DFT results

## amorphous In-Ga-Zn oxide (In:Ga:Zn = 1:3:6), Zn atom (neighbours O at 1.81, 1.89 and 2.01 Å; nearest metal Zn at 2.70 Å; 2.38 Å from the defect) at an O vacancy (charge +2; the missing O was bonded to 4 Zn; nearest metals Zn at 2.4 Å, Zn at 2.8 Å, Zn at 3.0 Å, Zn at 3.1 Å and Ga at 3.6 Å)
r²SCAN results
remark: such values missed their lab check; a learned potential made the glass; includes a lasting rearrangement of the glass
⁶⁷Zn quadrupolar coupling constant C_Q: 52.3 MHz
asymmetry parameter of the nuclear quadrupole interaction: 0.71

## CH$_2$CHCH(a) → C$_2$H$_2$(a) + CH$_2$(a) at the Al-terminated NiAl(100) surface
optB88-vdW//rev-vdW-DF2 results
remark: not checked against measurements
energy change of the surface reaction, each species adsorbed on its own: -0.44 eV

## a-SiO$_2$-coated a-InGaZnO$_4$ (model structure 2), In atom (bonded to 5 O at 2.07 to 2.48 Å and 1 N at 2.12 Å; bonded to the added N; 0.3 Å into the amorphous InGaZnO4 from the interface) at an O vacancy with added N (charge +1; 1.6 Å into the amorphous SiO2 from the interface) in a stack
HSE06 ΔSCF results
remark: atoms' shifts narrowly missed their lab check; one small model of the interface
In 3d core-electron binding energy shift (ΔCEBE), zeroed at the interior average of the amorphous InGaZnO$_4$ film without the defect: 0.47 eV

## Si(111), with one Cl on each top Si atom, etch step (*Si)3SiCl + H2O(g) → (*Si)3Si(OH) + HCl(g) (H2O replacing Cl), 1.15 nm² cell
rev-vdW-DF2//r²SCAN+rVV10 results
remark: r2SCAN+rVV10 missed its lab check on barriers
E$_a$ (from the adsorbed state): 1.01 eV
barrier height relative to the separated reactants: 0.90 eV
reverse activation energy relative to the adsorbed products: 1.02 eV
overall E$_a$ (max. rise from any state to a later one, incl. desorption): 1.01 eV

## rearranged form of bare monoclinic HfO2(001), then modified (added HCl: 5.7 per nm²), recoil ejection of HfCl2 from the surface, outward-normal kick to the whole HfCl$_2$ group incl. shared ligands, 5 Hf-O and 1 Cl-Hf bonds to the surface, Hf 2.20 Å below the highest atom, 1.06 nm² cell, 0 K
r²SCAN molecular dynamics results
remark: not checked against measurements; may be off, as the trajectory didn't conserve energy well
outward E$_{kin}$ of HfCl$_2$(OH)$_2$ after escape (estimate for 10.75 eV recoil): 0.28 eV

## a shorted capacitor of polar (Pca21) Hf0.5Zr0.5O2 (001) between W(110) electrodes, 8 cation planes thick, ordered alloy, bcc W strained to fit the film, abrupt single-domain model, polarization counted from cubic fluorite, with Nb in place of all the outermost cations and 1/2 O added for each outermost cation at its top interface, polarized toward the top interface
RPBE on r²SCAN+rVV10 geometries results
remark: not checked against measurements
E$_⊥$ in the film (normal to the film plane, negative if opposing P): 0.7 MV/cm

## C diffusion along the Σ5 (310)[001] symmetric tilt grain boundary in fcc Ir
PBEsol results
remark: the same calculation in r2SCAN missed its lab check
Arrhenius activation energy for diffusion along [001], including any point-defect formation term: 0.77 eV
Arrhenius activation energy for diffusion along [1-30], including any point-defect formation term: 1.08 eV
activation energy in the easiest direction minus the bulk value: -0.97 eV
activation energy in the easiest direction minus the bulk value, plus the segregation energy: -2.82 eV

## AlN, Si incorporated on the Al sublattice adjacent to O incorporated on the N sublattice, charge -1, spin 1/2, about Cs symmetry, nucleus: Al with 4 N at 1.88 to 1.90 Å, 3.26 Å from the atom with the most spin, mean of 2 alike
DD-PBE0 on HSE06 geometries results
²⁷Al C$_Q$: 2.22 MHz
local spin population from Voronoi analysis: 0.011 electrons

## aqueous Ge-O scission with H$_3$PO$_4$ as the etching species (Ge(OH)F$_2$-OSiH$_3$ cluster for SiGe oxide), 1 M etchant, 3 more waters treated explicitly, associative channel, distinct from the lowest-lying path found
ωB97M-V/C-PCM//B3LYP-D4 results
remark: this method missed its lab check
ΔG‡ at 25 °C (maximum rise in G from the reactants or any prior minimum): 48.3 kJ/mol

## Cu(acac) adsorbed on Al/Cu-terminated θ-CuAl2(101), acac: acetylacetonate
rev-vdW-DF2 results
remark: some starts fell apart, so it may be short-lived
smallest bond length between Cu of the adsorbate and Al of the surface: 2.35 angstrom
minimum Cu(ads)-Cu(surf) bond distance: 2.52 angstrom
smallest bond length between O of the adsorbate and Al of the surface: 1.87 angstrom
longest C-C bond length in the adsorbate: 1.49 angstrom
Cu-O bond length of the adsorbed species: 2.05 angstrom
length of the longest C-O bond within the adsorbed species: 1.31 angstrom

## monoclinic P21/c Hf$_{0.5}$Zr$_{0.5}$O$_2$ co-doped with Al (6.25%) and P (6.25%) on the cation sublattice, fully relaxed Hf$_{14}$Zr$_{14}$Al$_2$P$_2$O$_{64}$ supercell, one special quasi-random structure
r²SCAN+rVV10 results
remark: not checked against measurements; a more distorted form of the stress-free monoclinic phase is lower
short lattice constant of the pseudocubic cell: 5.121 angstrom
intermediate pseudocubic lattice constant: 5.154 angstrom
longest pseudocubic lattice constant: 5.324 angstrom

## Ni (Fm-3m), (401) surface, unreconstructed, vicinal to (100)
r²SCAN+rVV10 on rescaled PBEsol geometries results
remark: not checked against measurements
work function Φ: 4.72 eV
experimental value: Ni (A1 (fcc), Fm-3m): work function 5.01 eV (photoelectric emission)

## one Mg adatom at the A step of Co(0001), the step with a square microfacet
RPBE results
remark: the same calculation in r2SCAN+rVV10 missed its lab check on metal adatoms; the program warned about an electronic state
adatom adsorption energy at the lower step edge, referenced to the isolated atom (negative if bound): -2.023 eV

## A-La$_2$O$_3$, Co incorporated on the La sublattice, charge +2, spin 3, about Cs symmetry, nucleus: Co with 4 O at 1.79 to 1.84 Å, part of the defect and with the most spin
HSE06 results
remark: transition-metal guests' couplings missed their lab check; a lower, rearranged state exists; the orbital term is left out, and may be large
isotropic hyperfine coupling constant of ⁵⁹Co: -122 MHz
⁵⁹Co anisotropic HFCC T (A$_∥$ = a$_{iso}$ + 2T): -2.23 MHz

## dissociation of adsorbed BH$_3$ into BH$_2$* and H* on Rh(211) bearing 1.7 hexafluoroacetylacetonate per nm², 1.78 nm² cell, hfac: hexafluoroacetylacetonate
harmonic transition-state theory on r²SCAN+rVV10//rev-vdW-DF2 results
remark: the same calculation in rev-vdW-DF2 missed its lab check on clean surfaces' barriers; the layer has a lower arrangement that the search missed; the search may have missed a lower arrangement of the layer; the slab's lower magnetic state isn't used
log10 k$_f$(200 °C) in s⁻¹: 11.4
log10 k$_f$(300 °C) in s⁻¹: 11.8
log10 k$_f$(400 °C) in s⁻¹: 12.2
log10 of the reverse rate constant in s⁻¹ at 300 °C, per site at unit coverages: 6.9

## baddeleyite (ZrO$_2$), vanadium incorporated on the Zr sublattice, lowest-energy configuration for each charge state
HSE06 results
remark: the supercell may bias an open shell's anisotropy; not checked against measurements
change in defect formation energy at -1.5% volumetric strain under hydrostatic deformation, charge state 0: -101 meV
change in defect formation energy at +1.5% volumetric strain under hydrostatic deformation, charge state 0: 74 meV
change in defect formation energy at -2% biaxial strain in the (001) plane for charge state 0: -334 meV
change in defect formation energy at +2% biaxial strain in the (001) plane for charge state 0: 222 meV
strain-induced shift in formation energy for charge state q = 0, uniaxial stress along [100], ε = -1%: -27 meV
strain-induced shift in formation energy for charge state q = 0, uniaxial stress along [100], ε = +1%: 28 meV

## reaction Ni(iPr-amd)2* + H* → Ni(iPr-amd)* + HiPr-amd* on Si-terminated NiSi2(111), HiPr-amd: N,N'-diisopropylacetamidine, iPr-amd: N,N'-diisopropylacetamidinate
rev-vdW-DF2 results
remark: this method missed its lab check; the path may rise further; only an estimate, as no saddle converged
E$_{act}$ vs. separately adsorbed reactants: 1.75 eV

## amorphous In-Ga-O with In:Ga = 1:5, In atom (bonded to 5 O; 3.84 Å from the defect) at an O vacancy (charge +2; the missing O was bonded to 3 Ga; nearest metals Ga at 1.7 Å, Ga at 2.1 Å, Ga at 2.2 Å, Ga at 2.5 Å and Ga at 3.3 Å)
r²SCAN results
remark: not checked against measurements; a learned potential made the glass; without the cell's charged background, about 0.2 eV higher per unit of positive charge; with the core hole its sign may differ
In 1s binding energy shift without final-state effects, relative to the In average in the defect-free film: 0.27 eV
initial-state ΔBE(In 1s) vs. the same atom without the defect: -0.05 eV

## the gas-phase protolysis YCp3 + N2H4 → Y(NH2NH)Cp2 + CpH
ωB97X-D3(BJ) results
ΔS$_{rxn}$ at 298 K and 1 bar: 43.7 J/(mol K)
zero-point vibrational energy contribution to the heat of reaction: -8.2 kJ/mol

## α-cristobalite SiO$_2$(101) slab bearing 4.9 single silanols (≡Si-OH) per square nanometer of surface, band of the skeletal bend at N bonded to two C and Mo (mixed with the skeletal bend at Mo bonded to three N and O; torsion of CH3 bonded to N; one mode per cell) at the reacting site after the step O-H* + Mo(NMe2)4 → O-Mo(NMe2)3* + HNMe2, A$_{cell}$ = 1.6 nm²
r²SCAN+rVV10 results
remark: the product may have lower forms; less sure, as it couples to atoms that were held
proportion of the band due to the named motion: 33 %

## S→Ir substitution (S in place of Ir) at the Σ3 (112)[1-10] symmetric tilt GB in CsCl-structure IrAl, solute on the most highly compressed Ir site, 0.88 nm² of boundary per solute atom
r²SCAN results
remark: not checked against measurements
ΔE$_{seg}$ from a substitutional site in bulk IrAl (negative = attractive): -0.54 eV

## bare, unpassivated (101) surface of the anatase polymorph of TiO$_2$, N atom (in C6H14N; bonded to 2 C, and to Ti of the surface) of the adsorbed product of the step SiH3* → SiH2* + H* (earlier: SiH3(NiPr2) dissociates at its bond to NiPr2), adsorption density 0.86 nm⁻²
r²SCAN ΔSCF on r²SCAN+rVV10 geometries results
remark: not checked against measurements; the product may have lower forms
N 1s binding energy shift relative to N bonded to 2 C and Si in gas-phase SiH$_3$(NiPr$_2$): -0.99 eV
initial-state part of the N 1s binding-energy shift relative to N bonded to 2 C and Si in gas-phase SiH$_3$(NiPr$_2$): 1.15 eV
ΔE$_{FS}$ for N 1s relative to N bonded to 2 C and Si in gaseous SiH$_3$(NiPr$_2$): -2.14 eV

## LaCl$_3$ in its bulk form (P63/m), etch reaction LaCl3(s) + 2 H2(g) → LaH2Cl(g) + 2 HCl(g)
r²SCAN+rVV10 results
ΔE$_{rxn}$ per atom removed (overall reaction): 8.49 eV

## HfN (Fm-3m), interstitial I, most stable site, I takes a site of N and pushes that atom out, I next to 6 Hf and 12 N, host N displaced off the lattice sites, I taken from I2 gas
RPBE on rescaled r²SCAN geometries results
remark: not checked against measurements; the lowest interstitial has a host atom off its site, which may take a high barrier to reach; the small cell strains the interstitial, raising its energy
E$_{sol}$ (no ZPE): 13.62 eV
solution energy E$_{sol}$ with r²SCAN ZPE: 13.66 eV

## carbon-bridged OSG (SiCOH) with bridging CH$_2$:O = 1:3 (model Si$_{32}$C$_{16}$O$_{48}$H$_{32}$), reaction Si-C + CH3OH → Si-OCH3 + H-C of one molecule with one Si-C bond, for one representative 1.88 Å Si–C bond, attacked Si coordinated by 2 O and 2 C, leaving C by 2 H and 2 Si, at 107°, 108° and 118° to the breaking bond
PBE0-D3(BJ) on r²SCAN+rVV10 geometries results
remark: not checked against measurements; the glass is a bond-switching model
energy of the pre-reaction complex relative to the gas-phase molecule and the bare glass: -0.57 eV

## reaction Zr(CH3)2Cp2(g) + 2 SiH3N(CH3)2(g) → ZrSi2(s) + 2 CH3NCH2(g) + 6 C2H4(g)
optB88-vdW//rev-vdW-DF2 results
remark: this method missed its lab check, putting depositions too far uphill
electronic energy change of the reaction, ΔE: 4.00 eV
reaction free energy at 200 °C with each gas at 1 bar: 0.38 eV
reaction free energy at 300 °C with each gas at 1 bar: -0.38 eV
reaction free energy at 400 °C with each gas at 1 bar: -1.13 eV

## gas-phase protolysis WH2Cp2 + CH3CH2OH → WH(CH3CH2O)Cp2 + H2
ωB97M-V//ωB97X-D3(BJ) results
Eckart-barrier tunneling enhancement factor at the highest saddle point at 100 °C: 4.8
Eckart-barrier tunneling enhancement factor at the highest saddle point at 200 °C: 2.3
Eckart-barrier tunneling enhancement factor at the highest saddle point at 300 °C: 1.7
Eckart-barrier tunneling enhancement factor at the highest saddle point at 400 °C: 1.5

## hexagonal GaN (P6$_3$mc), Ga recoil, wurtzite, PKA coordinated by 4 N, 192-atom box at 0 K, initial velocity along [0.78 0.11 -0.89 -1], 52° from the closest bond, line of flight 1.1 Å from the Ga atom 4.4 Å in front, single 29.7 eV event
r²SCAN molecular dynamics results
instantaneous KE of the primary recoil (t = 58.24 fs): 0.95 eV
instantaneous KE of the primary recoil (t = 86.42 fs): 0.35 eV
instantaneous KE of the primary recoil (t = 131.15 fs): 0.21 eV
instantaneous KE of the primary recoil (t = 193.09 fs): 0.15 eV
instantaneous KE of the primary recoil (t = 288.91 fs): 0.10 eV
instantaneous KE of the primary recoil (t = 436.28 fs): 0.07 eV

## conversion of adsorbed CH$_3$OH to adsorbed CH$_2$OH plus adsorbed hydrogen on Ru(0001) covered beforehand by 2.9 TMM per nm², 1.02 nm² cell, tmm: trimethylenemethane
r²SCAN+rVV10//rev-vdW-DF2 results
remark: the same calculation in rev-vdW-DF2 missed its lab check on clean surfaces' barriers; it binds differently on the clean surface
ΔΔE_TS (covered − clean, each vs. gas phase): 0.58 eV

## gas-phase dissociative ionization e⁻ + TeH(OtBu) → TeH⁺ + OtBu + 2 e⁻
r²SCAN-D4//ωB97X-D3(BJ) results
remark: not checked against measurements
thermochemical threshold E$_{th}$(0 K): 10.98 eV

## ordered Hf$_{0.5}$Zr$_{0.5}$O$_2$ (P2$_1$), Er incorporated on the Hf sublattice, ordered alloy
HSE06 results
shortest Er–O bond length, q = +1: 2.10 angstrom
displacement of Er from the lattice site in charge state +1: 0.25 angstrom
shortest Er–O bond length, q = -1: 2.16 angstrom
displacement of Er from the lattice site in charge state -1: 0.04 angstrom

## bixbyite In2O3 (Ia-3), interstitial N, charge +2, spin 1/2, about C1 symmetry
DD-PBE0 on HSE06 geometries results
N↑ − N↓ summed over all In atoms: 0.02 electrons
N↑ − N↓ summed over all N atoms: 0.64 electrons
N↑ − N↓ summed over all O atoms: 0.34 electrons